DFT results

Formula; Symmetry; Method; Result
Fe2Cr3O12; Pbcn; r²SCAN+U; E_form -1.6 eV atom⁻¹
Ba2Ag2NiO2Se2; No. 139; DFT-r2SCAN; bulk modulus 69 GPa
C6H16Cl4N4Pt; P21/c; r²SCAN+rVV10 shifted to the HSE06 gap; "RI (long-wavelength limit) 1.79; ε_inf 3.20; real part of the complex refractive index at 589 nm 1.83; zero-frequency electronic birefringence Δn(0) 0.067; birefringence at a wavelength of 589 nm 0.073; Abbe coefficient 25"
C18H22Br4Hg2S2; P-1; r²SCAN+rVV10; "m_e* at 2° from a 2.6 mₑ; m_e* (15° from c*) 17 mₑ; conduction-band effective mass 5° off the ac-plane normal 26 mₑ"